DFT results

Ag6Ga2Al3 (R-3m) | r2SCAN | elastic constant (C11): 127 GPa | elastic constant (C12): 93.3 GPa | elastic constant (C13): 63.0 GPa | elastic constant (C33): 177 GPa | elastic constant (C44): 21.0 GPa | elastic constant (C14): 7.4 GPa
tetragonal Bi₂OSr₄ (I4mm) | r2SCAN+rVV10 | formation energy: -1.74 eV per atom
Ba2SbTeSe5 (Cmc21) | r2SCAN+rVV10 | electrons per atom (filled shells, Ba 5p): 6.0 | band centre from the Fermi level (filled shells, Ba 5p): -13.37 eV | electrons per atom (filled shells, Sb 5s): 1.7 | band centre from the Fermi level (filled shells, Sb 5s): -9.61 eV | electrons per atom (filled shells, Sb 5p): 2.6 | electrons per atom (filled shells, Te 5s): 1.9
monoclinic AgGeSe₄Sn₂ (P2/m) | r2SCAN | nearest neighbours (Ge–Se): 2.81 Å | nearest neighbours (Ag–Se): 2.85 Å | nearest neighbours (Sn–Se): 2.90 Å